PBEsol run on fully passivated Ge(100)-2×1 with one OH on each dimer atom along one side of the row and one H on each along the other, band of the Ge-O stretch of O bonded to Ge and Hf (mixed with the Hf-O stretch of O bonded to Ge and Hf; the lower in wavenumber of 2 such; one mode per cell) at the reacting site after the step O-H* + Hf(NMe2)4 → O-Hf(NMe2)3* + HNMe2, in-plane cell area of 1.3 nm² (remark: not checked against measurements; another conformer than in r2SCAN+rVV10; the product may have lower forms; rough, from few k-points) finished: in-plane infrared intensity Ix + Iy per cell = 33 km/mol
G0W0@r²SCAN + r²SCAN+rVV10 relaxation energies run on Mg3CdTe4 (P-43m), interstitial Zn, an ordered alloy (remark: a lower state may be missing; spin-orbit coupling matters here, and is left out; the host's gap may be too narrow; not converged with the cell's size; not checked against measurements) finished: (+2/0) charge transition level above the VBM = 1.94 eV
B2GP-PLYP-D3(BJ)//ωB97X-D3(BJ) run on gas-phase dissociative ionization e⁻ + Hf(SiCl3)(NMe2)3 → Hf(NMe2)3 + SiCl3⁺ + 2 e⁻ (remark: not checked against measurements) finished: reaction threshold energy from thermochemistry at 0 K = 11.53 eV
TASK on r²SCAN geometries run on α-Ga2O3 (R-3c) with Sb on 1.56% of the Ga sites (6.5×10²⁰ cm⁻³), periodic array of neutral dopants, at the undoped r2SCAN lattice, no spin-orbit coupling (remark: not checked against measurements) finished: calculated mean energy of the in-gap impurity band above the valence band maximum = 2.82 eV, calculated onset of the in-gap impurity band (VBM set to zero) = 2.77 eV, calculated upper edge of the in-gap impurity band relative to the VBM = 2.83 eV, in-gap impurity band (IB) occupancy = 100 %, projection of the in-gap impurity band onto the Sb atom = 35 %, contribution of the atoms neighboring Sb to the in-gap impurity band = 54 %
DD-PBE0 on HSE06 geometries run on alpha-quartz SiO2 (P3221), Ga on Si's site next to Ge on Si's site, charge +1, spin 1, about C1 symmetry, nucleus: O with 1 Si at 1.61 Å and 1 Ga at 1.74 Å, 2.82 Å from the atom with the most spin finished: isotropic hyperfine interaction with the oxygen-17 nucleus = -3.68 MHz, A_dip(¹⁷O) (A∥ = A_iso + 2A_dip) = 1.95 MHz, eQV_zz/h at the ¹⁷O nucleus = -5.88 MHz, site spin magnetisation (Voronoi-cell integration) = 0.037 electrons
r²SCAN+rVV10 run on metal-ferroelectric-metal stack of (111)-oriented Pca2_1 Hf0.5Zr0.5O2 and Rh(111) electrodes at zero bias, 6 cation planes thick, ordered alloy, fcc Rh strained to fit the film, abrupt single-domain model, polarization counted from cubic fluorite, with 1/2 O added for each outermost cation at its top interface, polarized away from the top interface, at the interface that the polarization points toward (remark: not checked against measurements) finished: areal density of contacts between oxygen in the film and rhodium in the electrode = 6.6 per nm², min. contact length (film O to electrode Rh) = 2.02 Å, interatomic distance averaged over O(film)···Rh(electrode) contacts = 2.06 Å, areal density of contacts between zirconium in the film and rhodium in the electrode = 17.7 per nm², min. contact length (film Zr to electrode Rh) = 2.89 Å, interatomic distance averaged over Zr(film)···Rh(electrode) contacts = 3.38 Å
optB88-vdW on rev-vdW-DF2 geometries run on clean W(110), ordered monolayer of the phosphonic acid C7H9O3P (R-PO(OH)2 → RPO3H* + ½ H2, R = benzyl), 2-molecule cell, 4.72 molecules/nm² (remark: not checked against measurements) finished: ΔE_rxn per molecule (vs uncoated surface + gas, negative if favourable) = -3.26 eV
r²SCAN+rVV10 run on bare hex-La2O3(0001), etch step *OH + *OH → *O + H2O(g) (H2O forming from OH and a neighbouring OH; once the site has reacted with 2 HCl), simulation cell of 1.20 nm² (remark: other bonds change too) finished: change in outward dipole moment per cell from the initial surface to the transition state = -0.04 e Å, vacuum-aligned highest occupied level of the product slab, free of gaseous products = -6.31 eV, lowest unoccupied energy level of the slab relative to vacuum after the reaction step and removal of any gaseous product = -2.06 eV, shift in the out-of-plane dipole per cell relative to the pre-step surface (positive toward vacuum, after reaction and loss of any volatile product) = -0.18 e Å
r²SCAN+rVV10 on rev-vdW-DF2 geometries run on clean Ir(111), ordered monolayer of the amine C8H19N (R-NH2 → RNH2*, R = octyl), 1-molecule cell, 3.93 molecules/nm² (remark: this kind of calculation missed its lab check; such changes were mostly too negative) finished: work function change upon coating = -3.14 eV
HSE06 on r²SCAN geometries run on In-Zn-O in the amorphous phase (In:Zn at. ratio 1:1), O atom (bonded to 2 In and 2 Zn; 2.98 Å from the defect) at an O vacancy (charge +2; the missing O was bonded to 2 In and 2 Zn; nearest metals In at 2.1 Å, In at 2.2 Å, Zn at 2.4 Å, Zn at 2.7 Å and Zn at 3.3 Å) (remark: such values missed their lab check; a learned potential made the glass) finished: ¹⁷O QCC (C_Q) = 2.26 MHz
B3LYP-D4/C-PCM run on transition state in the aqueous oxidation of the Si-H bond of Si(SiH3)3-H (a cluster model of silicon) by HOCl, 3 further explicit waters, etchant at 1 mol/L, one-step oxidation; at this point: Si-O forms, H-O forms, Si-H breaks, O-Cl breaks and H transfer finished: d(Si–H) for the bond to the leaving group = 1.568 Å, unsigned wavenumber of the imaginary mode = 440 1/cm, Si-O distance (forming bond) = 1.813 Å, angle between the incoming and leaving groups at the reaction center = 63 deg
r2SCAN run on initially bare monoclinic HfO2(-111), then modified (O replaced by S: 5.3 per nm²), recoil ejection of HfS3 from the surface, kick along the outward normal to the group HfS3 as a whole with ligands that it shared with its neighbours, which has 3 Hf-O and 5 S-Hf bonds to the surface and whose Hf lies 1.44 Å below the highest atom, 1.31 nm² cell at 0 K (remark: not checked against measurements) finished: E_removal (neutral HfS3 to infinite separation, unrelaxed) = 17.39 eV